Calculated properties

Ir1 Ni1 Sn2 [Pnnm, no. 58]; r2SCAN; principal EFG component V$_{zz}$ at the Ni site: -6.10 ×10²¹ V/m²; η$_Q$(Ni): 0.10; magnitude of the Ni quadrupole coupling constant: 23.9 MHz; highest nuclear quadrupole resonance frequency of nickel: 12.0 MHz; principal EFG component V$_{zz}$ at the Sn site: 15.6 ×10²¹ V/m²; η$_Q$(Sn): 0.45
Fe1 Mn2 O4 [C2/m, no. 12]; r2SCAN+U; principal EFG component V$_{zz}$ at the Fe site: -1.00 ×10²¹ V/m²; η$_Q$(Fe): 0.11
Ga1 Sc1 Te2 [R$\bar{3}$m, no. 166]; r2SCAN+rVV10; principal EFG component V$_{zz}$ at the Sc site: -0.63 ×10²¹ V/m²; η$_Q$(Sc): 0.00; magnitude of the Sc quadrupole coupling constant: 3.36 MHz; highest nuclear quadrupole resonance frequency of scandium: 0.720 MHz; principal EFG component V$_{zz}$ at the Ga site: 0.38 ×10²¹ V/m²; η$_Q$(Ga): 0.00
C$_{10}$H$_{11}$ClO$_3$ [Cc, no. 9]; r2SCAN+rVV10; principal EFG component V$_{zz}$ at the Cl site: 35.3 ×10²¹ V/m²; η$_Q$(Cl): 0.02; magnitude of the Cl quadrupole coupling constant: 69.8 MHz; highest nuclear quadrupole resonance frequency of chlorine: 34.9 MHz